Simulation summary

compound; space group; method; result
Ca2Cu4Sn3Ge; P-4m2; r²SCAN; "unscreened Drude plasma frequency ħω_p 5.75 eV; lowest unscreened intraband plasma energy over electric-field directions 5.10 eV; lowest volume plasmon energy Ep 12.97 eV; plasmonic quality factor −ε1/ε2 at 633 nm 0.99; total solar absorptance of an opaque surface 34 %; T_lum (film thickness 10 nm) 49 %"
YTaAl; P4/nmm; r²SCAN; "unscreened Drude plasma frequency ħω_p 3.38 eV; lowest unscreened intraband plasma energy over electric-field directions 1.51 eV; lowest volume plasmon energy Ep 15.37 eV; plasmonic quality factor −ε1/ε2 at 633 nm 0.08; total solar absorptance of an opaque surface 45 %; T_lum (film thickness 10 nm) 29 %"
Ca₂Ag₇Al₁₂; P6̄, #174; r²SCAN; "unscreened Drude plasma frequency ħω_p 3.98 eV; lowest unscreened intraband plasma energy over electric-field directions 3.37 eV; lowest volume plasmon energy Ep 13.25 eV; plasmonic quality factor −ε1/ε2 at 633 nm 0.30; total solar absorptance of an opaque surface 29 %; T_lum (film thickness 10 nm) 15 %"
ScZr₂Pd₃; P4/mmm, #123; r²SCAN; "unscreened Drude plasma frequency ħω_p 5.17 eV; lowest unscreened intraband plasma energy over electric-field directions 4.22 eV; lowest volume plasmon energy Ep 11.23 eV; plasmonic quality factor −ε1/ε2 at 633 nm 1.2; total solar absorptance of an opaque surface 35 %; T_lum (film thickness 10 nm) 55 %"
MgCoGa₄; Pmma, #51; r²SCAN; "unscreened Drude plasma frequency ħω_p 4.06 eV; lowest unscreened intraband plasma energy over electric-field directions 3.50 eV; lowest volume plasmon energy Ep 14.72 eV; total solar absorptance of an opaque surface 40 %; T_lum (film thickness 10 nm) 12 %; width of the photon-energy range with hyperbolic dispersion 0.00 eV"
Ba2IrPtSn4; Amm2; r²SCAN; "unscreened Drude plasma frequency ħω_p 4.07 eV; lowest unscreened intraband plasma energy over electric-field directions 3.10 eV; lowest volume plasmon energy Ep 11.90 eV; total solar absorptance of an opaque surface 50 %; T_lum (film thickness 10 nm) 36 %; width of the photon-energy range with hyperbolic dispersion 0.00 eV"
CaGe₃; I4/mmm, #139; r²SCAN; "unscreened Drude plasma frequency ħω_p 4.82 eV; lowest unscreened intraband plasma energy over electric-field directions 3.50 eV; lowest volume plasmon energy Ep 15.46 eV; plasmonic quality factor −ε1/ε2 at 633 nm 0.66; total solar absorptance of an opaque surface 30 %; T_lum (film thickness 10 nm) 23 %"
LaZn2Al2; I4/mmm; r²SCAN; "unscreened Drude plasma frequency ħω_p 4.78 eV; lowest unscreened intraband plasma energy over electric-field directions 3.83 eV; lowest volume plasmon energy Ep 13.36 eV; total solar absorptance of an opaque surface 40 %; T_lum (film thickness 10 nm) 18 %; width of the photon-energy range with hyperbolic dispersion 0.00 eV"
VCoRuAl; F-43m; r²SCAN; "unscreened Drude plasma frequency ħω_p 2.84 eV; lowest volume plasmon energy Ep 19.97 eV; total solar absorptance of an opaque surface 44 %; T_lum (film thickness 10 nm) 9 %; absorptive part ε2 of the interband dielectric function averaged from 800 to 2500 nm 22"
Y₃Mg₃C; Fd3̄m, #227; r²SCAN; "unscreened Drude plasma frequency ħω_p 1.85 eV; lowest volume plasmon energy Ep 12.36 eV; plasmonic quality factor −ε1/ε2 at 633 nm 0.43; total solar absorptance of an opaque surface 42 %; T_lum (film thickness 10 nm) 34 %; absorptive part ε2 of the interband dielectric function averaged from 800 to 2500 nm 34"
Mg₂Au₄GaSn; R3̄m, #166; r²SCAN; "unscreened Drude plasma frequency ħω_p 6.24 eV; lowest unscreened intraband plasma energy over electric-field directions 6.18 eV; lowest volume plasmon energy Ep 11.84 eV; plasmonic quality factor −ε1/ε2 at 633 nm 0.96; total solar absorptance of an opaque surface 21 %; T_lum (film thickness 10 nm) 14 %"
Mg2InGa3; C2/c; r²SCAN; "unscreened Drude plasma frequency ħω_p 7.23 eV; lowest unscreened intraband plasma energy over electric-field directions 6.90 eV; lowest volume plasmon energy Ep 12.73 eV; plasmonic quality factor −ε1/ε2 at 633 nm 1.9; total solar absorptance of an opaque surface 12 %; T_lum (film thickness 10 nm) 12 %"
Pd₁₂Cu₃Sn; P4/mmm, #123; r²SCAN; "unscreened Drude plasma frequency ħω_p 4.68 eV; lowest unscreened intraband plasma energy over electric-field directions 4.30 eV; plasmonic quality factor −ε1/ε2 at 633 nm 0.66; total solar absorptance of an opaque surface 29 %; T_lum (film thickness 10 nm) 25 %; width of the photon-energy range with hyperbolic dispersion 0.00 eV"
BaMg2AgGe; I4mm; r²SCAN; "unscreened Drude plasma frequency ħω_p 3.92 eV; lowest unscreened intraband plasma energy over electric-field directions 3.73 eV; lowest volume plasmon energy Ep 10.20 eV; total solar absorptance of an opaque surface 48 %; T_lum (film thickness 10 nm) 22 %; width of the photon-energy range with hyperbolic dispersion 0.00 eV"
Ti₈PtCu₃; P4/mmm, #123; r²SCAN; "unscreened Drude plasma frequency ħω_p 2.80 eV; lowest unscreened intraband plasma energy over electric-field directions 1.91 eV; lowest volume plasmon energy Ep 14.82 eV; plasmonic quality factor −ε1/ε2 at 633 nm 0.04; total solar absorptance of an opaque surface 39 %; T_lum (film thickness 10 nm) 16 %"
In₄Ga₂Bi; Cmmm, #65; r²SCAN; "unscreened Drude plasma frequency ħω_p 7.26 eV; lowest unscreened intraband plasma energy over electric-field directions 6.62 eV; lowest volume plasmon energy Ep 12.11 eV; plasmonic quality factor −ε1/ε2 at 633 nm 1.0; total solar absorptance of an opaque surface 18 %; T_lum (film thickness 10 nm) 11 %"
Sr₂MgAu; Amm2, #38; r²SCAN; "unscreened Drude plasma frequency ħω_p 3.71 eV; lowest unscreened intraband plasma energy over electric-field directions 3.01 eV; lowest volume plasmon energy Ep 4.33 eV; energy width of the transparent range above the plasmon 0.00 eV; plasmonic quality factor −ε1/ε2 at 633 nm 1.4; total solar absorptance of an opaque surface 28 %"
Sr₂IrCu; R3m, #160; r2SCAN+rVV10; "unscreened Drude plasma frequency ħω_p 2.35 eV; lowest unscreened intraband plasma energy over electric-field directions 2.13 eV; lowest volume plasmon energy Ep 6.45 eV; total solar absorptance of an opaque surface 49 %; T_lum (film thickness 10 nm) 38 %; width of the photon-energy range with hyperbolic dispersion 0.00 eV"
BaMgIn; C2/m, #12; r²SCAN; "unscreened Drude plasma frequency ħω_p 2.91 eV; lowest unscreened intraband plasma energy over electric-field directions 2.35 eV; lowest volume plasmon energy Ep 9.60 eV; plasmonic quality factor −ε1/ε2 at 633 nm 0.08; total solar absorptance of an opaque surface 45 %; T_lum (film thickness 10 nm) 26 %"
PdSbTe; P213; r²SCAN; "unscreened Drude plasma frequency ħω_p 3.70 eV; lowest volume plasmon energy Ep 17.44 eV; total solar absorptance of an opaque surface 43 %; T_lum (film thickness 10 nm) 20 %; absorptive part ε2 of the interband dielectric function averaged from 800 to 2500 nm 31"
SrYPd₂Ga₂; P3̄m1, #164; r²SCAN; "unscreened Drude plasma frequency ħω_p 5.02 eV; lowest unscreened intraband plasma energy over electric-field directions 2.93 eV; lowest volume plasmon energy Ep 12.09 eV; plasmonic quality factor −ε1/ε2 at 633 nm 0.77; total solar absorptance of an opaque surface 35 %; T_lum (film thickness 10 nm) 45 %"
Sc₂PdIn; P4/mmm, #123; r²SCAN; "unscreened Drude plasma frequency ħω_p 4.41 eV; lowest unscreened intraband plasma energy over electric-field directions 3.92 eV; lowest volume plasmon energy Ep 12.17 eV; plasmonic quality factor −ε1/ε2 at 633 nm 0.07; total solar absorptance of an opaque surface 46 %; T_lum (film thickness 10 nm) 35 %"
Y₆Si₂SbTe₃; C2/m, #12; r2SCAN+rVV10; "unscreened Drude plasma frequency ħω_p 2.95 eV; lowest unscreened intraband plasma energy over electric-field directions 2.66 eV; lowest volume plasmon energy Ep 0.79 eV; onset of interband transitions 0.87 eV; energy width of the transparent range above the plasmon 0.08 eV; total solar absorptance of an opaque surface 63 %"
Ba₂Pd₃Ga; Cmcm, #63; r²SCAN; "unscreened Drude plasma frequency ħω_p 2.77 eV; lowest unscreened intraband plasma energy over electric-field directions 1.22 eV; lowest volume plasmon energy Ep 8.87 eV; total solar absorptance of an opaque surface 50 %; T_lum (film thickness 10 nm) 31 %; width of the photon-energy range with hyperbolic dispersion 0.21 eV"